Calculated properties

With DFT (PBEsol), we obtain for ruthenium monoaluminide (RuAl) (Pm-3m, No. 221) (under [100] uniaxial compressive stress) a compressive true stress σ$_{true}$ at 0.8% compressive strain of 1.88 GPa, a compressive true stress σ$_{true}$ at 2% compressive strain of 4.87 GPa, a compressive true stress σ$_{true}$ at 4% compressive strain of 10.4 GPa, a compressive true stress σ$_{true}$ at 6% compressive strain of 17.1 GPa, a compressive true stress σ$_{true}$ at 8% compressive strain of 25.2 GPa and a compressive true stress σ$_{true}$ at 10% compressive strain of 34.7 GPa.